LaNiRuSi₂ (I4̄m2) by MACE-MPA-0 (machine-learned potential) => lowest optical phonon at the zone centre (negative if imaginary) 113.0 cm⁻¹
HfNb₂O₇ (Pa3̄) by DFT (r2SCAN) => lowest optical phonon at the zone centre (negative if imaginary) 47.06 cm⁻¹, mean electronic relative permittivity 3.268, long-wavelength refractive index (mean over directions) 1.808, birefringence (extraordinary less ordinary index) 0.000
ScCu₄Ga (F4̄3m) by DFT (r2SCAN) => lowest optical phonon at the zone centre (negative if imaginary) 87.24 cm⁻¹
Mg₂LaAs₂ (P3̄m1) by DFT (PBEsol) => lowest optical phonon at the zone centre (negative if imaginary) 118.9 cm⁻¹, resistivity from phonons at 300 K (in the basal plane) 28.71 μΩ cm, resistivity from phonons at 300 K (along c) 399.0 μΩ cm, electron-phonon coupling constant λ 0.331, electrons' mean free path at 300 K 5.704 nm
Cd₆TiO₈ (Fm3̄m) by r2SCAN+D3(BJ) => lowest optical phonon at the zone centre (negative if imaginary) 59.77 cm⁻¹, birefringence (extraordinary less ordinary index) 0.000
AlN (F4̄3m), -3% biaxial strain in the (001) plane by DFT (r2SCAN) => lowest optical phonon at the zone centre (negative if imaginary) 685.3 cm⁻¹, mean lattice thermal conductivity at 300 K 365.4 W/(m K), lattice thermal conductivity across the c axis at 300 K 357.6 W/(m K), lattice thermal conductivity along the c axis at 300 K 381.1 W/(m K), mean lattice thermal conductivity at 300 K with a single isotope of each element 366.1 W/(m K) [lab value: unstrained AlN (P63mc): thermal conductivity 170 W/(m K) (packaging material); unstrained AlN (phase not stated): thermal conductivity 180 W/(m K) (ceramic, sintered with 8% Y2O3, yttrium aluminate second phase); unstrained AlN (wurtzite, P63mc): thermal conductivity 180 W/(m K) (ceramic)]
Be4CdTe5 (I-4m2), -0.8% uniaxial strain along [001] by DFT (PBEsol) => lowest optical phonon at the zone centre (negative if imaginary) 39.59 cm⁻¹
ordered Hf₂.₅Zr₀.₅GaN (Amm2) by PET-MAD-S 1.6 (machine-learned potential) => lowest optical phonon at the zone centre (negative if imaginary) 76.74 cm⁻¹
SrRh₂Sn₂ (I4/mmm) by PET-OMAD-S (machine-learned potential) => lowest optical phonon at the zone centre (negative if imaginary) 71.26 cm⁻¹
Y₄CSeS₂ (P2/m) by DFT (PBEsol) => lowest optical phonon at the zone centre (negative if imaginary) 110.5 cm⁻¹, electron-phonon coupling constant λ 0.312, electrons' mean free path at 300 K 8.306 nm
Hg2ZnSe3 (P3m1), at 4 GPa by DFT (PBEsol) => lowest optical phonon at the zone centre (negative if imaginary) 12.41 cm⁻¹
rock-salt BaO (Fm3̄m), +1% biaxial strain in the (001) plane, other dimensions held by DFT (r2SCAN) (remark: doubtful: two programs disagree under PBEsol) => lowest optical phonon at the zone centre (negative if imaginary) 82.03 cm⁻¹
Cs₂PuCl₆ (P3̄m1), +0.8% biaxial strain in the (11-20) plane by DFT (PBEsol) => lowest optical phonon at the zone centre (negative if imaginary) 37.14 cm⁻¹
Ti₂Ag (I4/mmm) by AM05 => lowest optical phonon at the zone centre (negative if imaginary) 132.3 cm⁻¹
Pb4SiGe3 (P3m1) by SevenNet-0 (machine-learned potential) => lowest optical phonon at the zone centre (negative if imaginary) 16.67 cm⁻¹
CuSi₂ (P4/mmm) by PET-OMat-S (machine-learned potential) => lowest optical phonon at the zone centre (negative if imaginary) 79.57 cm⁻¹
ordered AlP₀.₅As₀.₅ (R3̄m), +1.6% biaxial strain in the (0001) plane by DFT (r2SCAN) => lowest optical phonon at the zone centre (negative if imaginary) 77.87 cm⁻¹
ordered Rb₀.₅K₁.₅NaAs (P3m1), -3% uniaxial strain along [11-20] by hybrid DFT (HSE06) => lowest optical phonon at the zone centre (negative if imaginary) 49.40 cm⁻¹
B31 NiSi, +1% biaxial strain in the (100) plane by DFT (r2SCAN) => lowest optical phonon at the zone centre (negative if imaginary) 154.3 cm⁻¹
Ba2ScO3 (Immm) by DFT (PBEsol) => lowest optical phonon at the zone centre (negative if imaginary) 84.27 cm⁻¹
Sn₂TiS₃Se₃ (P3m1) by r2SCAN+rVV10 => lowest optical phonon at the zone centre (negative if imaginary) 20.47 cm⁻¹
YAgS₂ (P2/m) by DFT (r2SCAN) => lowest optical phonon at the zone centre (negative if imaginary) 29.07 cm⁻¹, mean electronic relative permittivity 6.181, long-wavelength refractive index (mean over directions) 2.486
Y₄C₂SbP (P6̄m2) by PET-OMat-S (machine-learned potential) => lowest optical phonon at the zone centre (negative if imaginary) 50.20 cm⁻¹
Cd4ZnTe5 (I-4m2) by hybrid DFT (HSE06) => lowest optical phonon at the zone centre (negative if imaginary) 31.59 cm⁻¹